Calculated properties

Compound; Case; Functional; Remark; Log10 of the rate constant of crossing the barrier in s⁻¹ (from the adsorbed state, 300 °C); Log10 of the rate constant of crossing the barrier in s⁻¹ (from the adsorbed state, 400 °C)
alpha-cristobalite SiO2 (101) surface, single silanol coverage 4.9 /nm²; reaction O-H* + VCl4 → O-VCl3* + HCl (first ligand exchange), slab model with a 1.63 nm² lateral cell; transition-state theory on HSE06-D3(BJ)//r²SCAN+rVV10; r2SCAN+rVV10 missed its lab check on barriers; 7.8; 8.5